DFT results

Calculations on Al<sub>2</sub>Cu<sub>3</sub>AgNi in Cm with r2SCAN yield a mean distance from Ag to its 13 nearest neighbours of 2.758 Å and a mean distance from Ni to its 13 nearest neighbours of 2.692 Å.